germanium, fluorine in an interstitial position (F<sub>i</sub>), at the measured lattice, charge +1, atom: Ge with 1 F at 1.90 Å and 3 Ge at 2.42 to 2.43 Å, 1.9 Å from the defect | r2SCAN meta-GGA | Bader charge of Ge (ground state): 0.41 e | change in the Bader charge of Ge (from the perfect crystal): 0.41 e
CF<sub>4</sub> adsorbed on the hydroxylated (-111) surface of monoclinic HfO<sub>2</sub> carrying 2.3 terminal OH, 2.3 bridging OH and 2.3 H<sub>2</sub>O per nm², undissociated, 0.76 molecules/nm² | r2SCAN+rVV10 (remark: not checked against measurements) | adsorption energy (negative if bound): -0.34 eV
otherwise H-saturated 4H-SiC(000-1), reaction SiH3* → SiH2* + H* (decomposition of an adsorbed fragment; the group's H moves to a surface C atom that is two bonds from its site) at two neighbouring top atoms (C-SiH3 and bare C), A = 0.98 nm² per surface cell | ωB97M-V//r2SCAN+rVV10 with a CCSD(T) cluster correction (remark: not checked against measurements) | reaction energy: -0.53 eV
isolated system of one neutral phosphorus atom and one neutral cadmium atom, lowest-energy state found, μ > 0 for Cd(δ+) polarity | scalar-relativistic r2SCAN | dipole moment (0.25 Å apart): -1.46 D | dipole moment (0.3 Å apart): -0.36 D | dipole moment (0.35 Å apart): -1.43 D | dipole moment (0.4 Å apart): -1.39 D | dipole moment (0.45 Å apart): -1.30 D | dipole moment (0.5 Å apart): -0.36 D
Be-substituted rocksalt MgO (5 Be_Mg per 16-f.u. cell), single SQS, zero stress, space group P1, pseudocubic axes with a ≤ b ≤ c | DFT (PBEsol) (remark: not checked against measurements; includes local shifts around the defects) | mean polar displacement of Mg along a: 0.029 Å | mean polar displacement of Mg along b: 0.006 Å | mean polar displacement of Mg along c: 0.156 Å | ionic polarization from formal charges: 58.4 μC/cm²
tBuCOOH adsorbed on hydroxylated anatase TiO2(001), with 4.7 terminal OH per nm², undissociated, 0.78 molecules/nm² | r2SCAN+rVV10 (remark: the real surface's reconstruction is left out) | shortest hydrogen bond (O-H···O, from the adsorbate's H to the acceptor): 1.63 Å | largest change in C-O bond length on adsorption: -0.050 Å | largest change in O-H bond length on adsorption: 0.035 Å
methyl-terminated amorphous SiO<sub>2</sub> with residual OH (2.8 Si-CH<sub>3</sub> and 1.4 OH per nm²), a model of SiOCH, reaction O-H* + Ru(dmbd)(CO)3 → O-Ru(CO)3(dmbd·H)* (Ru(dmbd)(CO)3 = tricarbonyl(2,3-dimethylbutadiene)ruthenium) at a full inhibitor layer of bis(dimethylamino)dimethylsilane (bound by SiMe2(NMe2)2 + H* → SiC4H12N* + C2H7N; 0.7 per nm²), 10 Pa gas pressure, 1.45 nm² cell | transition-state theory on optB88-vdW//r2SCAN+rVV10 (remark: not checked against measurements; one patch of a glass that a learned potential made; the product can fall back, so it assumes a further step that takes 1 s; the slab may have a lower form; with estimated vibrations) | log10 of the net rate per site in s⁻¹, ignoring competing reactions (150 °C): -35.9 | log10 of the net rate per site in s⁻¹, ignoring competing reactions (250 °C): -32.0 | log10 of the net rate per site in s⁻¹, ignoring competing reactions (350 °C): -29.3
CH<sub>3</sub> on the mixed silicon/titanium-terminated Ti<sub>5</sub>Si<sub>3</sub> (0001) surface | rev-vdW-DF2 (remark: this method missed its lab check on binding energies; the program warned about an electronic state) | harmonic free energy of adsorption at 10 Pa (200 °C): -1.93 eV | harmonic free energy of adsorption at 10 Pa (300 °C): -1.68 eV | harmonic free energy of adsorption at 10 Pa (400 °C): -1.42 eV
a-GaZnO (Ga:Zn = 1:5), hydroxyl's H at interstitial H (charge +1) | r2SCAN meta-GGA (remark: such values missed their lab check, which had only other elements; a learned potential made the glass; some sites include a lasting rearrangement of the glass) | size of the quadrupole coupling C_Q of ²H (mean over 8 sites): 0.260 MHz | size of the quadrupole coupling C_Q of ²H (lowest of 8 sites): 0.187 MHz | size of the quadrupole coupling C_Q of ²H (highest of 8 sites): 0.298 MHz | scatter (1σ) of the size of the quadrupole coupling C_Q of ²H (over 8 sites): 0.046 MHz
a shorted capacitor of wurtzite Al0.67Sc0.33N (0001) between Pt(111) electrodes, 6 cation planes thick, ordered alloy with zigzag chains of the rarer cation, fcc Pt strained to fit the film, abrupt single-domain model | PBEsol with a finer k-mesh on r2SCAN+rVV10 geometries (remark: the same calculation in HSE06 missed its lab check; the film is so thin that its interfaces distort its middle) | electron barrier (interface that the polarization points away from): 1.65 eV | electron barrier (interface that the polarization points toward): 1.85 eV | hole barrier (interface that the polarization points away from): 1.21 eV | hole barrier (interface that the polarization points toward): 1.02 eV
elementary step COH* + * → CO* + H* on TaSi<sub>2</sub>(10-12) with Si termination | harmonic transition-state theory on rev-vdW-DF2 (remark: this method missed its lab check on barriers) | log10 of the forward rate constant in s⁻¹ (200 °C): 9.2 | log10 of the forward rate constant in s⁻¹ (300 °C): 9.8 | log10 of the forward rate constant in s⁻¹ (400 °C): 10.2 | log10 of the backward rate constant in s⁻¹ (300 °C, per site at unit coverages): 1.6
a-InGaZnO (In:Ga:Zn = 2:2:1), random atom, in the absence of defects | r2SCAN ΔSCF (remark: not checked against measurements; a learned potential made the glass) | core-level Zn 2p binding-energy shift (relative to its element's mean in the defect-free film, mean over 16 sites): 0.02 eV | core-level Zn 2p binding-energy shift (relative to its element's mean in the defect-free film, lowest of 16 sites): -0.43 eV | core-level Zn 2p binding-energy shift (relative to its element's mean in the defect-free film, highest of 16 sites): 0.42 eV | scatter (1σ) of the core-level Zn 2p binding-energy shift (over 16 sites): 0.23 eV | core-level Zn 2p binding-energy shift (relative to its element's mean in the defect-free film, mean over the 10 sites where it's bonded to 4 O): 0.01 eV | core-level Zn 2p binding-energy shift (relative to its element's mean in the defect-free film, mean over the 6 sites where it's bonded to 5 O): 0.03 eV